Crystal	Space group	Case	Method	Remark	Result
tetragonal Mg1 Pt2	I41/amd, tetragonal	-	OFR2	-	DOS within ~0.4 eV of EF 0.469 states/eV per atom
monoclinic Al7 Cu2 Hf3	C2/m, monoclinic	-	HSE12s	-	DOS within ~0.4 eV of EF 0.297 states/eV per atom
cubic Ca1 Cu7 O12	Im-3, cubic	neutral H interstitial defect, calculated in a cell of 40 atoms	r2SCAN+D3(BJ)-ATM	-	DOS within ~0.4 eV of EF 0.366 states/eV per atom
Co2NiPtCu6	Pm	-	HSE06	doubtful: the cell isn't fully relaxed	DOS within ~0.4 eV of EF 0.268 states/eV per atom; spin polarization near EF -16.52 %; largest on-site spin moment 2.311 μ_B; CoNiCu3–CoPtCu3 mixing energy (R3m endmembers as reference) -21.86 meV per atom
orthorhombic Cd2 Mg1 Sc3 Ta3	Fmm2, orthorhombic	-	PBEsol	doubtful: the average over energy may be far from the value at the Fermi level itself, and can even change the other way	DOS within ~0.4 eV of EF 0.680 states/eV per atom
cubic Al7 Au1	Fm-3m, cubic	-	LAK	doubtful	DOS within ~0.4 eV of EF 0.319 states/eV per atom
rhombohedral Ba3 Cu2 Pt7	R-3m, rhombohedral	neutral antisite Pt on the Cu sublattice, calculated in a cell of 36 atoms	HSE12s	-	DOS within ~0.4 eV of EF 0.313 states/eV per atom
hexagonal C1 Si1 Ta2	P63/mmc, hexagonal	neutral Ta vacancy, calculated in a cell of 32 atoms	r2SCAN	-	DOS within ~0.4 eV of EF 0.363 states/eV per atom
cubic Cu1 Pd6 Pt1	Fm-3m, cubic	-	v2-sregTM	-	DOS within ~0.4 eV of EF 1.363 states/eV per atom
tetragonal Ge2 Ru2 Sc1	I4/mmm, tetragonal	neutral Ge vacancy, calculated in a cell of 25 atoms	HSE06	-	DOS within ~0.4 eV of EF 0.339 states/eV per atom
L12 TaCo3	Pm-3m	Li substituting for Co, 1 in 24	SOGGA11	-	DOS within ~0.4 eV of EF 1.225 states/eV per atom
tetragonal Al3 Ba4 Ga1 Mg4	I4mm, tetragonal	-	MGGAC	-	DOS within ~0.4 eV of EF 0.655 states/eV per atom
tetragonal Ag1 Mg1 Zn2	I4/mmm, tetragonal	-	SOGGA	-	DOS within ~0.4 eV of EF 0.267 states/eV per atom
orthorhombic Bi1 Sb4 Sn5	Fmmm, orthorhombic	In substitutional on Sn (next to 1 Bi and 5 Sb), 1 of 15 replaced	LDA	-	DOS within ~0.4 eV of EF 0.524 states/eV per atom
tetragonal Cu1 Ni1 Ru2	P4/mmm, tetragonal	neutral Cu vacancy, calculated in a cell of 36 atoms	HSE06	-	DOS within ~0.4 eV of EF 0.780 states/eV per atom
hexagonal S1 Ti1	P-6m2, hexagonal	Sc substitutional on Ti, 1 of 18 replaced	HSE06	-	DOS within ~0.4 eV of EF 0.196 states/eV per atom
HfTiSe3Te	P21/m	neutral Se interstitial, 24-atom cell	rVV10	-	DOS within ~0.4 eV of EF 0.353 states/eV per atom
CoAl	P213	-	LDA	-	DOS within ~0.4 eV of EF 0.954 states/eV per atom
orthorhombic Ag1 Ir1 Mo1 W1	Pmm2, orthorhombic	neutral antisite W on the Ag sublattice (next to 4 Ag, 6 Mo and 2 W), calculated in a cell of 32 atoms	HSE06	-	DOS within ~0.4 eV of EF 0.557 states/eV per atom
PdZn2F6	P-31m	-	r2SCAN+SOC	doubtful: a missing or small moment may come from starting with too little spin, or none	DOS within ~0.4 eV of EF 0.572 states/eV per atom
triclinic C3 Ta2 V2	P-1, triclinic	Hf substitutional on Ta, 1 of 10 replaced	optB88-vdW	-	DOS within ~0.4 eV of EF 0.502 states/eV per atom
orthorhombic Ba1 In1 P1	Pnma, orthorhombic	-	LDA	-	DOS within ~0.4 eV of EF 0.218 states/eV per atom
D019 WCo3	-	Zn substitutional on W, x_Zn = 16.7%	optB86b-vdW	-	DOS within ~0.4 eV of EF 1.082 states/eV per atom; total spin moment per cell 0.025 μ_B; largest on-site spin moment 0.004 μ_B
tetragonal Ge2 Rh1 Si1 Sr1	I4mm, tetragonal	neutral Rh vacancy, calculated in a cell of 45 atoms	HSE06	-	DOS within ~0.4 eV of EF 0.293 states/eV per atom
hexagonal Au1 In4 La12 Pd1	P-62m, hexagonal	-	HSE06	-	DOS within ~0.4 eV of EF 1.002 states/eV per atom; GH 16.15 GPa; E_VRH 42.50 GPa; elastic constant C11 59.59 GPa; elastic constant C12 24.77 GPa; elastic constant C13 32.60 GPa
Pt2Pd13	P-1	neutral Pd vacancy (site 1 of 7), 30-atom cell	r2SCAN	-	DOS within ~0.4 eV of EF 1.626 states/eV per atom
hexagonal C2 Mg1 S1 Sc4	P-6m2, hexagonal	neutral Sc vacancy (6-fold site), calculated in a cell of 32 atoms	PBEsol	-	DOS within ~0.4 eV of EF 0.400 states/eV per atom
hexagonal Bi1 Ti6 Zn1	P-6m2, hexagonal	Pb substitutional on Bi, 1 of 6 replaced	PBEsol	doubtful: the average over energy may be far from the value at the Fermi level itself, and can even change the other way	DOS within ~0.4 eV of EF 1.197 states/eV per atom
hexagonal C2 N2 Nb1 Zr3	P-6m2, hexagonal	-	r2SCAN-L	-	DOS within ~0.4 eV of EF 0.316 states/eV per atom
5H-CaAlSi	-	As substitutional on Si (site 3 of 3), 1 of 20 replaced	PBEsol	-	DOS within ~0.4 eV of EF 0.324 states/eV per atom
Sc3RuAl3Sn2	P-62m	W substituting for Sc, 1 in 9	r2SCAN+SOC	-	DOS within ~0.4 eV of EF 0.305 states/eV per atom
rhombohedral C7 Nb2 Ta5	R-3m, rhombohedral	Cl substitutional on C (site 3 of 4), x_Cl = 4.76%	TM	-	DOS within ~0.4 eV of EF 0.326 states/eV per atom